As<sub>2</sub>GeRh<sub>4</sub>Sb (space group Pm, no. 6) was studied in r2SCAN+rVV10, where its modulus of elasticity in shear equals 70 GPa and its modulus of elasticity equals 185 GPa.